- a-InGaZnO4 (low density, 4.75 g/cc), O atom (neighbours Ga at 1.88 Å (which has 4 O), In at 2.03 Å (5 O), In at 2.11 Å (3 O); 3.15 Å from the defect) at an O vacancy (charge 0; the missing O was bonded to 1 In and 2 Ga; nearest metals In at 1.6 Å, Ga at 1.6 Å, Ga at 2.5 Å, Ga at 3.3 Å and Ga at 3.6 Å), 1 eV broadening, energies calibrated against the measured ZnO peak: r2SCAN with a full core hole (remark: such values missed their lab check; a learned potential made the glass; includes a lasting rearrangement of the glass) onset of the O K-edge absorption (where the cross-section reaches 0.25 Mb) 531.37 eV, centroid of the O K-edge absorption (over 528 to 548 eV) 538.58 eV, peak energy of the O K-edge absorption (1st of 4 peaks) 533.7 eV, peak energy of the O K-edge absorption (2nd of 4 peaks) 536.6 eV, peak energy of the O K-edge absorption (3rd of 4 peaks) 541.5 eV, peak energy of the O K-edge absorption (4th of 4 peaks) 544.9 eV